First-principles data

* Sn$_6$SiGe$_3$ [R3m]: HISS E$_{mix}$ (ref. Sn$_3$Ge$_2$ and Sn$_3$Si$_2$, both R3m) -1.214 meV atom⁻¹
* Sn$_6$Si$_3$Ge [R3m]: PBEsol+D3 (remark: doubtful: it includes the strain energy of another functional's geometry) E$_{mix}$ (ref. Sn$_3$Ge$_2$ and Sn$_3$Si$_2$, both R3m) 5.943 meV atom⁻¹